Simulation summary

crystal  case  theory  remark  energy of co-adsorption of both molecules prior to reaction (exothermic negative) [eV]  net energy change from isolated reactants to isolated products [eV]  energy change on forming the adsorbed products from the separated reactants [eV]  desorption energy of the gas-phase product [eV]
amorphous SiO2 with 4.1 OH per nm²  etch step (*O)2SiF2 + HF(g) + MeOH(g) → (*O)SiF3 + *OH + CH3OH(g) (HF breaking the Si-O back bond, with MeOH as the proton's relay; once the site has reacted with 1 HF), at the Si that starts bonded to F at 1.57, F at 1.58, O at 1.60 and O at 1.61 Å, whose 1.61 Å bond breaks, 1.45 nm² cell  HSE06-D3(BJ)//r2SCAN+rVV10 with a ωB97M-V cluster correction  not checked against measurements; one patch of a glass that a learned potential made; one site of one small amorphous model; the surface is metastable, as it has a lower form  -1.50  -0.59  -1.20  0.61
germanium (100) surface in the 2×1 reconstruction with one hydrogen atom at each end of every dimer  etch step (*Ge)2(*GeH)GeH + HF(g) + H2O(g) → (*Ge)2GeHF + *GeH2 + H2O(g) (HF breaking the Ge-Ge dimer bond, with H2O as the proton's relay), 1.28 nm² cell  r2SCAN+rVV10  not checked against measurements  -0.76  -0.34  -0.71  0.36